First-principles data

cubic BaF2, (110) surface, t_film = 4.3 Å; PBEsol+D3 (remark: doubtful: the pseudopotential, basis or grid may have caused an error); ionisation energy 6.55 eV
ordered Hf0.5ZrTi0.5S3O [C2]; HSE06 hybrid DFT; V/N 22.2 Å^3/atom
ordered Hf3In0.5Al0.5 [P4/mmm], Pb at the Al position, 1/4 substitution; r2SCAN meta-GGA; density of states within about 0.4 eV of the Fermi energy 0.821 states/eV per atom
Ca2Ir3AuGe4 [P-4m2], neutral vacant Au site, supercell size: 40 atoms; HSE12; density of states within about 0.4 eV of the Fermi energy 0.378 states/eV per atom
MgRh4Ge6 [I-42m], (001) surface, 13.6 Å film; r2SCAN meta-GGA; surface formation energy 1.37 J/m2
LaTiO3 [R-3c], F at the O position, 1/18 substitution; DFT (PBEsol); density of states within about 0.4 eV of the Fermi energy 0.551 states/eV per atom
PdNiP, thin film exposing the (100) face, thickness ≈ 14 Å, indices referred to the ordered cell, Mn substituted for the outermost Ni; DFT (PBEsol); density of states within about 0.2 eV of the Fermi energy 0.523 states/eV per atom; DOS spin polarization near EF -10.29 %; maximum site-projected spin moment 2.838 Bohr magnetons
Mg2CuAs2O8 [P-1], (001) surface, 18.6 Å film; HISS; ionisation energy 9.59 eV